DFT results

With RPBE on rescaled PBEsol geometries, we obtain for cleavage through a sheet of Ta on Co sites in the (0001) plane of Co in P63/mmc (4.78 Ta per nm² or 1 per 4 primitive cells of the plane, neutral cell, cut between atomic planes 1.98 Å apart) (remark: not checked against measurements) a change in the rigid work of separation per Ta atom (from the pure crystal's) of 0.16 eV, a peak traction (in rigid separation, estimated at PBEsol's peak opening) of 29.0 GPa and a relative change in the peak traction (from the pure crystal's, estimated at PBEsol's peak opening) of 0.4 %. With r2SCAN, we obtain for decohesion at a (100) layer of tantalum atoms substituting for molybdenum in Mo in Im$\bar{3}$m, No. 229 (2.52 Ta per nm² or 1 per 4 primitive cells of the plane, neutral cell, cut between atomic planes 1.58 Å apart) (remark: not checked against measurements; may be of another magnetic state; r2SCAN probably overstates the clean faces' magnetism) a change in the rigid work of separation per Ta atom (from the pure crystal's) of 0.15 eV, a peak traction (in rigid separation) of 43.4 GPa and a relative change in the peak traction (from the pure crystal's) of 1.3 %.